Simulation summary

We ran harmonic transition-state theory on rev-vdW-DF2 on SiH2I2(ads) → SiH2I(ads) + I(ads) on Si-terminated Mo3Si(110), N(CH3)2-precovered at 3.7 nm⁻² (periodic surface cell of 1.35 square nanometres) (remark: this method missed its lab check on clean surfaces' barriers; the layer rearranges into a higher form than its reference, and a lower one may exist; the search may have missed a lower arrangement of the layer; any barrier to entering the layer is left out) and found that its log10 of the reaction probability per collision from the gas (300 °C, if the layer doesn't block it) is 0.0.
When Nb(CH3)3Cl2* → Nb(CH3)2Cl2* + CH3* on Cl-precovered, Si-terminated NbSi2(10-12) (7.8 Cl/nm²) (periodic surface cell of 1.53 square nanometres) is calculated with harmonic transition-state theory on RPBE//rev-vdW-DF2 (remark: the layer has a lower arrangement that the search missed; the surface itself rearranges; any barrier to entering the layer is left out; DFT didn't follow the whole path; may be too fast, as any rise to the separated fragments isn't counted), the log10 of the reaction probability per collision from the gas (300 °C, if the layer doesn't block it) is -19.8.
When the reaction Co(CO)3(NO)* → Co(CO)3* + NO* on Si-terminated CoSi2(111) precovered with 5.4 CH3 per nm² (1.12 nm² cell) is calculated with harmonic transition-state theory on optB88-vdW//rev-vdW-DF2 (remark: the same calculation in rev-vdW-DF2 missed its lab check on clean surfaces' barriers; the surface itself rearranges; any barrier to entering the layer is left out; may be too fast, as any rise to the separated fragments isn't counted), the log10 of the reaction probability per collision from the gas (300 °C, if the layer doesn't block it) is -0.2.
When the reaction Pt(CH3)2(CO)2* → Pt(CH2)(CH3)(CO)2* + H* on Si-terminated PtSi(011) (axes b < a < c) precovered with 5.7 I per nm² (1.58 nm² cell) is calculated with harmonic transition-state theory on RPBE//rev-vdW-DF2 (remark: the surface itself rearranges; may be too fast, as any rise to the separated fragments isn't counted), the log10 of the reaction probability per collision from the gas (300 °C, if the layer doesn't block it) is -38.8.
When Al(CH3)2Cl* → Al(CH3)Cl* + CH3* on Br-precovered, Al-terminated Al3Ti(110) (8.6 Br/nm²) (periodic surface cell of 1.4 square nanometres) is calculated with harmonic transition-state theory on r2SCAN+rVV10//rev-vdW-DF2 (remark: the same calculation in rev-vdW-DF2 missed its lab check on clean surfaces' barriers; the layer has a lower arrangement that the search missed; counts from the reactant's rearranged layer; the top may be too high, as its layer is in a higher form than the reactant's; may include a further rebuilding of the surface; a lower path, on which other bonds change too, may exist; only an estimate, as no saddle converged; may be too fast, as any rise to the separated fragments isn't counted), the log10 of the reaction probability per collision from the gas (300 °C, if the layer doesn't block it) is -40.5.
We ran harmonic transition-state theory on RPBE//rev-vdW-DF2 on the reaction RhCl(CO)2* → RhCl(CO)* + CO* on Si-terminated MnP-type RhSi(011) (axes b < a < c) precovered with 7.6 Cl per nm² (periodic surface cell of 1.58 square nanometres) (remark: the layer rearranges into a higher form than its reference, and a lower one may exist; any barrier to entering the layer is left out; may be too fast, as any rise to the separated fragments isn't counted) and found that its log10 of the reaction probability per collision from the gas (300 °C, if the layer doesn't block it) is -15.5.
When the reaction Rh(C2H4)2(Cp)* → Rh(C2H4)2* + (Cp)* on Rh(111) precovered with 10.2 O per nm² (periodic surface cell of 1.57 square nanometres) is calculated with harmonic transition-state theory on r2SCAN+rVV10//rev-vdW-DF2 (remark: the same calculation in rev-vdW-DF2 missed its lab check on clean surfaces' barriers; the barrier may be too high, as the path starts above the reactants' lowest state; DFT didn't follow the whole path; the slab's lower magnetic state isn't used; may be too fast, as any rise to the separated fragments isn't counted), the log10 of the reaction probability per collision from the gas (300 °C, if the layer doesn't block it) is -5.1.
We ran harmonic transition-state theory on r2SCAN+rVV10//rev-vdW-DF2 on the reaction Ni(dmap)2* → Ni(CH3N(CH3)CH2C(CH3)O)(dmap)* + H* on Al/Ni-terminated NiAl(110) precovered with 11.0 H per nm² (1.64 nm² cell, dmap: 1-dimethylamino-2-propoxide) (remark: the same calculation in rev-vdW-DF2 missed its lab check on clean surfaces' barriers; the saddle has no imaginary mode on a rigid slab; any barrier to entering the layer is left out; may be too fast, as any rise to the separated fragments isn't counted) and found that its log10 of the reaction probability per collision from the gas (300 °C, if the layer doesn't block it) is -1.7.
When dissociation of adsorbed Ni(CH2CHCH2)2 into Ni(CH2CHCH2)(CH2CCH2)* and H* on Ni-terminated δ-Ni2Si(100) (lattice parameters b < a < c) bearing 4.8 I atoms per nm² (periodic surface cell of 1.05 square nanometres) is calculated with harmonic transition-state theory on r2SCAN+rVV10//rev-vdW-DF2 (remark: the same calculation in rev-vdW-DF2 missed its lab check on clean surfaces' barriers; the barrier may be too high, as the path starts above the reactants' lowest state; the layer rearranges into a higher form than its reference, and a lower one may exist; may be too fast, as any rise to the separated fragments isn't counted), the log10 of the reaction probability per collision from the gas (300 °C, if the layer doesn't block it) is -7.8.
When the splitting of an acac ligand from adsorbed Ru(acac)3, giving adsorbed Ru(acac)2 and co-adsorbed acac, on the ruthenium (0001) surface precovered with 3.1 C2H5 per square nanometre (1.59 nm² cell, acac: acetylacetonate) is calculated with harmonic transition-state theory on rev-vdW-DF2 (remark: this method missed its lab check on clean surfaces' barriers; a lower path may have been missed; any barrier to entering the layer is left out; only an estimate, as no saddle converged; may be too fast, as any rise to the separated fragments isn't counted), the log10 of the reaction probability per collision from the gas (300 °C, if the layer doesn't block it) is -0.1.
We ran harmonic transition-state theory on rev-vdW-DF2 on the bond scission step AlH(CH3)2* → Al(CH3)2* + H* on the Al/Sc-terminated (111) facet of Al3Sc at an initial coverage of 5.2 I* per nm² (periodic surface cell of 1.16 square nanometres) (remark: this method missed its lab check on clean surfaces' barriers; any barrier to entering the layer is left out) and found that its log10 of the reaction probability per collision from the gas (300 °C, if the layer doesn't block it) is 0.0.
We ran harmonic transition-state theory on optB88-vdW//rev-vdW-DF2 on the reaction Cu(hfac)(vtms)* → Cu(CF3C(O)CC(CF3)O)(vtms)* + H* on Al-terminated θ-CuAl2(001) precovered with 13.7 H per nm² (1.83 nm² cell, hfac: hexafluoroacetylacetonate, vtms: vinyltrimethylsilane, SiC5H12) (remark: the same calculation in rev-vdW-DF2 missed its lab check on clean surfaces' barriers; the barrier may be far too high, as the path may not begin at the reactant's lowest pose; the surface itself rearranges; the layer rearranges into a higher form than its reference, and a lower one may exist; may include a further rebuilding of the surface; may be too fast, as any rise to the separated fragments isn't counted) and found that its log10 of the reaction probability per collision from the gas (300 °C, if the layer doesn't block it) is -5.5.
When RuCl2(CO)3(ads) → RuCl(CO)3(ads) + Cl(ads) on Al-terminated RuAl(100), CH3CH(CH2)CH3-precovered at 1.9 nm⁻² (periodic surface cell of 1.07 square nanometres) is calculated with harmonic transition-state theory on r2SCAN+rVV10//rev-vdW-DF2 (remark: the same calculation in rev-vdW-DF2 missed its lab check on clean surfaces' barriers; no saddle was found on the path; may be too fast, as any rise to the separated fragments isn't counted), the log10 of the reaction probability per collision from the gas (300 °C, if the layer doesn't block it) is 0.0.
When the splitting of surface-bound N2H4 into 2 surface-bound NH2 fragments on the (111) face of iridium already carrying 2.9 CH2CHCH2 per square nanometer (periodic surface cell of 1.03 square nanometres) is calculated with harmonic transition-state theory on rev-vdW-DF2 (remark: this method missed its lab check on clean surfaces' barriers; the layer rearranges into a higher form than its reference, and a lower one may exist; any barrier to entering the layer is left out), the log10 of the reaction probability per collision from the gas (300 °C, if the layer doesn't block it) is 0.0.
When the reaction Ti(N(CH3)2)2Cl2* → Ti(N(CH3)2)2Cl* + Cl* on Al-terminated γ-TiAl(110) precovered with 6.6 H per nm² (periodic surface cell of 1.37 square nanometres) is calculated with harmonic transition-state theory on rev-vdW-DF2 (remark: this method missed its lab check on clean surfaces' barriers; counts from the reactant's rearranged layer; may be too fast, as any rise to the separated fragments isn't counted), the log10 of the reaction probability per collision from the gas (300 °C, if the layer doesn't block it) is 0.0.
We ran harmonic transition-state theory on RPBE//rev-vdW-DF2 on SiH2Cl2* → SiH2Cl* + Cl* on CsCl-type RuSi(110), Ru/Si termination, 6.2 CO per nm² precoverage (periodic surface cell of 0.97 square nanometres) and found that its log10 of the reaction probability per collision from the gas (300 °C, if the layer doesn't block it) is -16.3.
When bond scission in Co(CO)3(NO)* to give Co(CO)2(NO)* and CO* on the CoSi(100) slab terminated by Co and Si and precovered with silicon at 13.7 atoms/nm² (periodic surface cell of 1.17 square nanometres) is calculated with harmonic transition-state theory on rev-vdW-DF2 (remark: this method missed its lab check on clean surfaces' barriers; may be too fast, as any rise to the separated fragments isn't counted), the log10 of the reaction probability per collision from the gas (300 °C) is 0.0.
When the reaction MoH2Cp2* → MoHCp2* + H* on Si-terminated tetragonal MoSi2(112) precovered with 4.8 I per nm² (periodic surface cell of 1.65 square nanometres) is calculated with harmonic transition-state theory on optB88-vdW//rev-vdW-DF2 (remark: the same calculation in rev-vdW-DF2 missed its lab check on clean surfaces' barriers; the surface itself rearranges; the layer rearranges into a higher form than its reference, and a lower one may exist; any barrier to entering the layer is left out; may be too fast, as any rise to the separated fragments isn't counted), the log10 of the reaction probability per collision from the gas (300 °C, if the layer doesn't block it) is -2.5.
We ran harmonic transition-state theory on optB88-vdW//rev-vdW-DF2 on the reaction Mo(PhEt)2* → Mo(PhEt)* + PhEt* on Mo(110) precovered with 9.1 NH per nm² (1.75 nm² cell, PhEt: ethylbenzene) (remark: the same calculation in rev-vdW-DF2 missed its lab check on clean surfaces' barriers; the layer has a lower arrangement that the search missed; the path may rise further; only an estimate, as no saddle converged; may be too fast, as any rise to the separated fragments isn't counted) and found that its log10 of the reaction probability per collision from the gas (300 °C, if the layer doesn't block it) is -10.3.
We ran harmonic transition-state theory on r2SCAN+rVV10//rev-vdW-DF2 on the decomposition of NH3* to NH2* + H* over Al/Co-terminated CoAl(110) in the presence of coadsorbed AlCl (6.6 nm⁻²) (periodic surface cell of 0.91 square nanometres) (remark: the same calculation in rev-vdW-DF2 missed its lab check on clean surfaces' barriers; any barrier to entering the layer is left out; the slab's lower magnetic state isn't used) and found that its log10 of the reaction probability per collision from the gas (300 °C, if the layer doesn't block it) is -3.3.
We ran harmonic transition-state theory on RPBE//rev-vdW-DF2 on SiH2I2(ads) → SiHI2(ads) + H(ads) on Si-terminated TaSi2(10-12), N(CH3)2-precovered at 3.9 nm⁻² (periodic surface cell of 1.53 square nanometres) (remark: the layer rearranges into a higher form than its reference, and a lower one may exist; the barrier may be far too high, as the top wasn't joined to the reactant; any barrier to entering the layer is left out; no saddle, as the path falls straight to the products) and found that its log10 of the reaction probability per collision from the gas (300 °C, if the layer doesn't block it) is -21.5.
We ran harmonic transition-state theory on RPBE//rev-vdW-DF2 on the reaction Ni(CH2CHCH2)(Cp)* → Ni(CH2CCH2)(Cp)* + H* on Si-terminated NiSi2(111) precovered with 5.2 CH3 per nm² (1.15 nm² cell) (remark: DFT didn't follow the whole path; may be too fast, as any rise to the separated fragments isn't counted) and found that its log10 of the reaction probability per collision from the gas (300 °C, if the layer doesn't block it) is -34.1.
When HCl* dissociation into Cl* and H* on F-precovered, Si-terminated tetragonal WSi2(112) (12.1 F/nm²) (periodic surface cell of 1.24 square nanometres) is calculated with harmonic transition-state theory on r2SCAN+rVV10//rev-vdW-DF2 (remark: the same calculation in rev-vdW-DF2 missed its lab check on clean surfaces' barriers; the layer has a lower arrangement that the search missed; the surface itself rearranges; the layer rearranges into a higher form than its reference, and a lower one may exist; the search may have missed a lower arrangement of the layer; may include a further rebuilding of the surface; the saddle is mainly another motion than the bond's breaking), the log10 of the reaction probability per collision from the gas (300 °C, if the layer doesn't block it) is -7.9.
When the cleavage of SiHCl3* into SiHCl2* and Cl* on the (111) face of Ni/Si-terminated NiSi predosed with 0.6 iPr-dad per square nanometre (1.54 nm² cell, iPr-dad: 1,4-diisopropyl-1,4-diazabutadiene) is calculated with harmonic transition-state theory on RPBE//rev-vdW-DF2 (remark: the path may rise further; any barrier to entering the layer is left out; only an estimate, as no saddle converged), the log10 of the reaction probability per collision from the gas (300 °C, if the layer doesn't block it) is -10.5.